First-principles data

| crystal | symmetry | system | method | remark | result |
|---|---|---|---|---|---|
| FeRh4Ge3 | P4/mmm | on the lattice of FeCo4Ge3 | GGA-PBEsol | - | average nearest-neighbor distance 2.454 Å; mean distance d_avg of the 14 nearest atoms from the Rh site 2.641 Å |
| HgPbSe2 | P-4m2 | +3% biaxial strain in the (110) plane, other dimensions held | HSE | - | average nearest-neighbor distance 2.821 Å; distance from selenium to the closest atom in its first coordination shell 2.758 Å; longest Se bond length in the first coordination shell 3.011 Å |
| SnSiO4 | Cmmm | +4.5% shear strain between [001] and [010] | r²SCAN | - | average nearest-neighbor distance 1.821 Å; distance from silicon to the closest atom in its first coordination shell 1.753 Å; longest Si bond length in the first coordination shell 1.904 Å |
| layered perovskite Rb2MgF4 | - | +3% uniaxial strain along [100], other dimensions held | HSE | - | average nearest-neighbor distance 2.269 Å; distance from magnesium to the closest atom in its first coordination shell 1.988 Å; longest Mg bond length in the first coordination shell 2.103 Å |
| YNi2Cu4 | I4/mmm | on the lattice of YNi2Zn4 | r²SCAN | - | average nearest-neighbor distance 2.513 Å; mean distance d_avg of the 11 nearest atoms from the Cu site 2.697 Å |
| BaCaCdSe3 | Cmcm | on the lattice of BaCaCdS3 | r²SCAN | - | average nearest-neighbor distance 2.738 Å; average distance from the Se site to its first coordination shell 2.817 Å |
| CsBrF2 | Pnnm | +1.5% biaxial strain in the (010) plane, other dimensions held | r²SCAN | - | average nearest-neighbor distance 2.254 Å; distance from fluorine to the closest atom in its first coordination shell 1.974 Å; longest F bond length in the first coordination shell 1.974 Å |
| Pb4GeSn3 | Amm2 | -2.4% biaxial strain in the (010) plane, other dimensions held | r²SCAN | - | average nearest-neighbor distance 2.779 Å; distance from lead to the closest atom in its first coordination shell 2.761 Å; longest Pb bond length in the first coordination shell 2.950 Å |
| ScSeF | C2/m | +2.25% biaxial strain in the (001) plane, other dimensions held | HSE06+D3 | - | average nearest-neighbor distance 2.347 Å; distance from fluorine to the closest atom in its first coordination shell 2.192 Å; longest F bond length in the first coordination shell 2.207 Å |
| NaSrTeI | R3m | on the lattice of NaCaTeI | r²SCAN | - | average nearest-neighbor distance 3.169 Å; mean distance d_avg of the 6 nearest atoms from the Sr site 3.281 Å |
| HgBeZn2S2Se2 | P2 | +4.5% shear strain between [001] and [010] | HSE | - | average nearest-neighbor distance 2.284 Å; distance from mercury to the closest atom in its first coordination shell 2.530 Å; longest Hg bond length in the first coordination shell 2.611 Å |
| Al3PAs2 | P3m1 | on the lattice of Al3PSb2 | r²SCAN | - | average nearest-neighbor distance 2.557 Å; mean distance d_avg of the 4 nearest atoms from the As site 2.592 Å |
| In2Al5P3Bi4 | R3m | on the lattice of In2Al5P3Sb4 | r²SCAN | - | average nearest-neighbor distance 2.531 Å; mean distance d_avg of the 4 nearest atoms from the Bi site 2.688 Å |
| CoPtSe4 | P2/m | +3% uniaxial strain along [010], other dimensions held | r²SCAN+rVV10 | - | average nearest-neighbor distance 2.409 Å; distance from cobalt to the closest atom in its first coordination shell 2.374 Å; longest Co bond length in the first coordination shell 2.411 Å |
| MgNiO2 | I4_1/amd | +2% biaxial strain in the (001) plane, other dimensions held | HSE | not the ground state | average nearest-neighbor distance 2.091 Å; distance from nickel to the closest atom in its first coordination shell 2.093 Å; longest Ni bond length in the first coordination shell 2.139 Å |
| galena (PbS) | Fm-3m | +1.5% shear strain between [110] and [001] | r²SCAN+rVV10 | - | average nearest-neighbor distance 2.971 Å; distance from lead to the closest atom in its first coordination shell 2.971 Å; longest Pb bond length in the first coordination shell 2.971 Å |
| PtPd3Mn4 | I4/mmm | -3.6% uniaxial strain along [100], other dimensions held | r²SCAN | - | average nearest-neighbor distance 2.650 Å; distance from manganese to the closest atom in its first coordination shell 2.648 Å; longest Mn bond length in the first coordination shell 2.841 Å |
| Al2InP3 | P6322 | -3.6% biaxial strain in the (10-10) plane, other dimensions held | r²SCAN | - | average nearest-neighbor distance 2.505 Å; distance from aluminum to the closest atom in its first coordination shell 2.462 Å; longest Al bond length in the first coordination shell 2.611 Å |
| Sr2ZnNAs | P2_1/m | on the lattice of Ba2ZnNAs | r²SCAN | - | average nearest-neighbor distance 2.338 Å; average distance from the Sr site to its first coordination shell 2.744 Å |
| Cu5Ga | Cmmm | +2% biaxial strain in the (001) plane, other dimensions held | r²SCAN | - | average nearest-neighbor distance 2.566 Å; distance from copper to the closest atom in its first coordination shell 2.554 Å; longest Cu bond length in the first coordination shell 2.625 Å |
| ScCu5S | P4/mmm | on the lattice of ScPd5S | GGA-PBEsol | - | average nearest-neighbor distance 2.563 Å; average distance from the Cu site to its first coordination shell 2.651 Å |
| Y2W2O9 | P-1 | on the lattice of La2W2O9 | GGA-PBEsol | - | average nearest-neighbor distance 1.926 Å; mean distance d_avg of the 9 nearest atoms from the Y site 2.517 Å |
| V2MoS5Te | P3m1 | on the lattice of W2MoS5Te | rVV10 | - | average nearest-neighbor distance 2.440 Å; mean distance d_avg of the 6 nearest atoms from the V site 2.469 Å |
| VReS3Te | P3m1 | on the lattice of MoReS3Te | r²SCAN+D3(BJ) | - | average nearest-neighbor distance 2.426 Å; mean distance d_avg of the 6 nearest atoms from the V site 2.360 Å |
| RbO | Immm | on the lattice of CsO | GGA-PBEsol | - | average nearest-neighbor distance 2.180 Å; mean distance d_avg of the 6 nearest atoms from the Rb site 2.947 Å |
| Hg4SnGe3S4 | P3m1 | on the lattice of Hg4SnPb3S4 | GGA-PBEsol | - | average nearest-neighbor distance 2.737 Å; mean distance d_avg of the 6 nearest atoms from the Ge site 2.817 Å |
| CoPt | P4/nmm | on the lattice of RuPt | GGA-PBEsol | - | average nearest-neighbor distance 2.626 Å; mean distance d_avg of the 12 nearest atoms from the Co site 2.652 Å |
| Zr3S4Se2 | C2/m | on the lattice of Sn3S4Se2 | r²SCAN+D3(BJ) | - | average nearest-neighbor distance 2.580 Å; mean distance d_avg of the 6 nearest atoms from the Zr site 2.608 Å |
| MnPd2Pb | Fm-3m | +2.4% biaxial strain in the (001) plane, other dimensions held | r²SCAN | - | average nearest-neighbor distance 2.865 Å; distance from palladium to the closest atom in its first coordination shell 2.865 Å; longest Pd bond length in the first coordination shell 2.865 Å |
| Na2AsPS4 | P1 | +2% uniaxial strain along [001], other dimensions held | r²SCAN | - | average nearest-neighbor distance 2.315 Å; distance from arsenic to the closest atom in its first coordination shell 2.177 Å; longest As bond length in the first coordination shell 2.355 Å |
| CuAgCoBr4 | I-4 | +3% uniaxial strain along [110], other dimensions held | HSE | - | average nearest-neighbor distance 2.486 Å; distance from silver to the closest atom in its first coordination shell 2.739 Å; longest Ag bond length in the first coordination shell 2.745 Å |
| MgHg2O3 | Immm | - | GGA-PBEsol | doubtful | average nearest-neighbor distance 2.208 Å; b-axis lattice constant 4.452 Å; lattice constant c 10.54 Å |